Calculated properties

With r²SCAN, we obtain for trigonal LaHfBiO₆ [P312] a formation energy per atom of -2.65 eV per atom. With M05-2X, we obtain for LaAuSe2 [C2/m] (-2% biaxial strain in the (001) plane) a computed minimum direct band gap of 4.433 eV.